C6H6N2OS2 (P21) (external pressure of 1 GPa) was studied in r2SCAN+D3(BJ) (remark: doubtful: two programs disagree under rVV10), where its cell length b equals 4.545 Å.
Within HSE06, Ag3BiSe4 (I-42m) is found to have a calculated band-gap energy of 0.00 eV.
Within rMS-RPBEl, BaVI4 (barium vanadium iodide) (P2/m) (uud state) is found to have a magnetic moment of 0.17 μB per atom.
Within r2SCAN, thortveitite-type As2Mg2O7 (ε_[010] = +2%, uniaxial) is found to have a strong-absorption onset (α = 10 μm⁻¹) of 5.438 eV, a reflectance R at λ = 589 nm of 7.746 %, an index of refraction at 589 nm of 1.771, an Im(ñ) at 589 nm of 0.000, an index of refraction at 193 nm of 2.006 and an Im(ñ) at 193 nm of 0.409.
Within HSE06, Mg2Ir3Ga (R-3m) is found to have a N(E) within ~0.2 eV of EF of 0.549 states/eV per atom, a polycrystalline shear modulus in the Voigt-Reuss-Hill approximation of 54.51 GPa, a modulus of elasticity (Hill average) of 148.4 GPa, a c11 of 269.4 GPa, a c12 of 173.4 GPa and a c13 of 108.6 GPa.
Within Stillinger-Weber (force field), Cd4Hg2S3Se3 (P3m1) is found to have a polycrystalline shear modulus in the Voigt-Reuss-Hill approximation of 30.29 GPa, a modulus of elasticity (Hill average) of 77.52 GPa, a c11 of 102.0 GPa, a c12 of 39.89 GPa, a c13 of 34.87 GPa and a c33 of 104.4 GPa.
Cu3GaS6 (Cmmm) was studied in MACE-MPA-0 (machine-learned potential), where its volume per atom equals 18.0 Å3/atom.
the Co-Mn compound CoMn3 (P4/nmm) was studied in LDA, where its magnetic moment equals 0.00 μB per atom.
Within N12-SX, the Be-Fe compound Be5Fe (F-43m) (ferromagnetic) is found to have a N(E) within ~0.4 eV of EF of 0.215 states/eV per atom, a spin polarisation near the Fermi level of -52.62 % and a largest single-site spin moment (m_max) of 1.847 μ_B.
SSe5Sn8Te2 (F222) was studied in r2SCAN, where its ΔEf equals -0.35 eV/atom.
Within r2SCAN, the Rh-Sn compound RhSn (Pnma) ((100) plane strained biaxially by -2.4%) is found to have a calculated band-gap energy of 0.00 eV.
CaMn2O5 (calcium manganese oxide) (Pmmn) was studied in PBEsol (remark: not the ground state), where its volume per atom equals 10.5 Å3/atom.
Within BEEF-vdW, the Mn-Co-Ga compound Mn3CoGa4 (P4/mmm) is found to have a N(E) within ~0.2 eV of EF of 0.434 states/eV per atom, a spin polarisation near the Fermi level of -21.13 % and a largest single-site spin moment (m_max) of 2.495 μ_B.
Within MACE-MPA-0 (machine-learned potential), Hg8SeTe7 (Fmm2) is found to have a bulk modulus of 37 GPa.
Within HSE06, AlAsIn3P3 (Pmm2) is found to have a calculated band-gap energy of 1.61 eV.
B5SbAs4 (R3m) was studied in SevenNet-l3i5 (machine-learned potential), where its polycrystalline shear modulus in the Voigt-Reuss-Hill approximation equals 60.44 GPa, its modulus of elasticity (Hill average) equals 154.2 GPa, its c11 equals 203.7 GPa, its c12 equals 76.89 GPa, its c13 equals 64.38 GPa and its c33 equals 213.9 GPa.
Cu4Lu4SSe7 (Imm2) was studied in PBEsol, where its ΔEf equals -0.97 eV/atom.
NiPtO4 (nickel platinum oxide) (P-3m1) (ε_[0001] = -2%, uniaxial) was studied in r2SCAN+rVV10, where its electron band mass equals 1.20 m_0.
Mg7Sn (Fm-3m) (+1% biaxial strain in the (001) plane) was studied in HSEsol, where its calculated band-gap energy equals 0.00 eV.
Within AM05, D019 Ti3In (P63/mmc) (-1% uniaxial strain along [1-100]) is found to have a N(E) within ~0.2 eV of EF of 0.996 states/eV per atom.
Within HSE06, ε-In2S3 (shear strain of +5.4% between the [11-20] and [1-100] directions) is found to have a calculated minimum direct band gap of 1.640 eV, a hole effective mass mh* harmonically averaged over directions of 0.615 m_0, an E(ε) − E(0) of 5.707 meV atom⁻¹ and a shear stress of 1.523 GPa. In the lab, unstrained In2S3 (β, I41/amd) shows a smallest direct gap of 2.03 eV (300 K, optical).
Cs2LuScTe4 (cesium lutetium scandium telluride) (R-3m) was studied in HSEsol, where its calculated minimum direct band gap equals 2.296 eV.
NaAl2S3I (Cm) was studied in LDA, where its volume per atom equals 25.0 Å3/atom.
Within PBEsol, Br10CsP2Rb3 (Pmm2) (external pressure of 1.5 GPa) is found to have a volume per atom of 31.8 Å3/atom.
the Mg-Sc-Hf compound Mg2Sc2Hf (I4/mmm) was studied in revTPSS, where its N(E) within ~0.2 eV of EF equals 0.844 states/eV per atom.
the Ta-Pd compound Ta3Pd2 (I4/mmm) ((100) plane strained biaxially by +3%) was studied in r2SCAN, where its volume per atom equals 16.9 Å3/atom.
Within LDA, Ga7AlS8 (P3m1) is found to have an electron band mass of 0.60 m_0.
Within WC, CSnV2 (Ama2) is found to have a N(E) within ~0.2 eV of EF of 0.903 states/eV per atom.
the Y-Co-Ni-Ga compound YCo2NiGa4 (R-3m) was studied in PBEsol, where its c33 equals 167.5 GPa, its c44 equals 59.77 GPa, its ν_VRH equals 0.308, its polycrystalline longitudinal elastic wave velocity vl equals 5.036 km s⁻¹, its polycrystalline shear wave velocity equals 2.652 km s⁻¹ and its ΘD (elastic) equals 361.1 K.
Within PBEsol+D3(BJ), C2H3AgClN (P21/m) (external pressure of 4.5 GPa) is found to have a calculated minimum direct band gap of 2.986 eV.
the Sc-Ru compound ScRu2 (Fd-3m) was studied in LDA, where its N(E) within ~0.2 eV of EF equals 1.042 states/eV per atom.
C2Ge2HfSi3 (P-4m2) was studied in r2SCAN, where its N(E) within ~0.2 eV of EF equals 0.289 states/eV per atom.